DFT results

Formula	Space group	Method	Result
AgNb(PO$_4$)$_2$	C2/m	r2SCAN	P–O nearest-neighbor distance 1.48 Å; Nb–O nearest-neighbor distance 1.94 Å; Ag–O nearest-neighbor distance 2.13 Å
IrPtCu2	R-3m	r2SCAN	heat of formation -0.04 eV atom⁻¹